Computed values

r²SCAN run on amorphous InGaZnO4 cooled from the melt at 270 K/ps, O atom (bonded to 1 In and 3 Zn; 3.28 Å from the defect) at an O vacancy (charge +2; the missing O was bonded to 1 In, 1 Ga and 2 Zn; nearest metals In at 2.2 Å, Ga at 2.4 Å, Zn at 2.4 Å, Zn at 2.5 Å and In at 3.6 Å) (remark: such values missed their lab check; a learned potential made the glass; the sign means little, as η is near 1) finished: ¹⁷O QCC (C_Q) = 2.79 MHz, quadrupole asymmetry parameter η = 0.92